Formula	Method	Remark	Valence band offset of β-Al0.75In0.5Ga0.75O3 with respect to β-Ga2O3 [eV]
β-Al0.75In0.5Ga0.75O3/β-Ga2O3 heterojunction on β-Ga2O3(010)	a dielectric-dependent hybrid + spin-orbit coupling	this method failed a lab check: barrier for holes	0.054